Q: What does DFT-PBEsol give for antimony-site silicon in Ba3SbO6 (space group #148) (on 1 of 4 sublattice sites)?
A: The density of states N(E) averaged over approximately E_F ± 0.4 eV is 0.739 states/eV per atom.

Q: What does DFT-r2SCAN give for chromium-site titanium in CrGa4 (space group #166) (on 1 of 5 sublattice sites)?
A: The density of states N(E) averaged over approximately E_F ± 0.4 eV is 0.357 states/eV per atom.

Task: estimate the DFT-HSE06 result for a neutral gallium antisite on the copper site in TaCuGaAl (space group #47) (32-atom host supercell, chemical potentials taken from the elemental phases) (remark: doubtful: it includes the strain energy of another functional's geometry).
Answer: ΔE_f 0.37 eV

Q: What does optB88-vdW give for Ti substituting for Mo in Mo (space group Im-3m) (1 in 32)?
A: The density of states N(E) averaged over approximately E_F ± 0.4 eV is 0.646 states/eV per atom.

Task: estimate the TM result for the (111) surface of Cu3Au-type Pt3In (t_film = 4.6 Å).
Answer: calculated band gap E_g 0.00 eV
Measurements on bulk Pt3In (Cu3Au type, Pm-3m) find a band gap of 0 eV (a metal, no gap).

Task: estimate the DFT-PBEsol result for oxygen-site nitrogen (4-fold site) in PtAgBi2O6 (space group #146) (on 1 of 18 sublattice sites).
Answer: a 5.713 Å, cell length c 15.32 Å, average bond length at the dopant site (4 nearest neighbors) 2.173 Å and ΔV/V (per-atom volumes) -0.004 %

Task: estimate the r2SCAN+D4 result for the (11-20) surface of Hg2Zn2S3Te (space group #156) (t_film = 6.1 Å) (remark: doubtful: it includes the strain energy of another functional's geometry).
Answer: surface energy σ 0.28 J m-2

Task: estimate the DFT-HSE06 result for the (010) surface of CdZn2O3 (space group #9) (t_film = 10.1 Å).
Answer: calculated band gap E_g 2.11 eV

Q: What does DFT-r2SCAN give for a neutral germanium monovacancy in BaPdGe2 (space group #166) (52 atoms/cell)?
A: The mean radial shift ⟨Δr⟩ of the defect's first neighbours (negative if inward) is -0.015 Å and the maximum change in position of a host atom is 0.125 Å.

Q: What does DFT-HSE06 give for a neutral rhodium monovacancy (site 2 of 3) in La2HfRh4Ge3 (space group #115) (30-atom host supercell, chemical potentials taken from the elemental phases) (remark: doubtful: it includes the strain energy of another functional's geometry)?
A: The ΔE_f is 2.72 eV.

Task: estimate the DFT-r2SCAN result for the (010) surface of honeycomb layered Na3SbCo2O6 (t_film = 13.6 Å) (remark: doubtful).
Answer: calculated band gap E_g 1.08 eV

Q: What does DFT-PBEsol give for the (101) surface of SrNi2Si2 (space group I4/mmm) (11.2 Å film)?
A: The surface energy σ is 1.35 J m-2.

Q: What does DFT-PBEsol give for Li substituting for Mg (site 1 of 2) in Mg3Pt12Ag (space group P4/mmm) (1 in 6)?
A: The ΔE_sub is 0.85 eV.

Q: What does mBJ give for BaCaAl4O8 (space group #6)?
A: The threshold energy for strong absorption (10 per micrometer) is 7.200 eV, the power reflection coefficient at 589 nm is 6.827 %, the optical constant n at 589 nm is 1.707, the extinction coefficient at 589 nm is 0.000, the optical constant n at 193 nm is 1.980 and the extinction coefficient at 193 nm is 0.026.

Q: What does DFT-PBEsol give for Ca3Ni7Ge2 (space group #166)?
A: The θ_D^el is 398.4 K.

Q: What does HISS give for the (100) surface of Zr3TaN2 (space group #63) (t_film = 11.4 Å)?
A: The workfunction is 3.34 eV.

Q: What does DFT-PBEsol give for a thin film exposing the (010) face of Ti3V2C5 (about 8 Å thick, with chromium in place of the outermost titanium)?
A: The mean NN distance is 1.959 Å, the separation of the outermost nuclei along the surface normal is 6.310 Å and the shortest interatomic distance between a substituted site and the remainder of the film is 1.849 Å.

Q: What does DFT-r2SCAN give for a neutral O vacancy in Li3BaNb4O12 (space group Im-3) (40-atom cell)?
A: The mean radial shift ⟨Δr⟩ of the defect's first neighbours (negative if inward) is 0.128 Å and the maximum change in position of a host atom is 0.248 Å.

Q: What does vdW-DF give for platinum-site gold (site 2 of 2) in Pt3CuAl8 (space group #12) (on 1 of 9 sublattice sites)?
A: The density of states N(E) averaged over approximately E_F ± 0.4 eV is 0.362 states/eV per atom.

Q: What does DFT-HSE06 give for HfTa4C5 (space group #87)?
A: The calculated band gap E_g is 0.00 eV.

Task: estimate the DFT-PBEsol result for a neutral scandium monovacancy (10-fold site) in Sc4Ir2In (space group #166) (49 atoms/cell).
Answer: density of states N(E) averaged over approximately E_F ± 0.4 eV 0.667 states/eV per atom

Task: estimate the DFT-PBEsol result for BaCaCdAs2 (space group #36).
Answer: lowest zone-center optical phonon frequency (negative if imaginary) 60.51 1/cm

Q: What does DFT-r2SCAN give for Sc3Ir2In3 (space group #189)?
A: The average volume per atom is 19.8 Å³ per atom.

Task: estimate the MS0 result for a neutral antimony monovacancy in SbP (space group #160) (32 atoms/cell).
Answer: calculated occupied-unoccupied gap 0.000 eV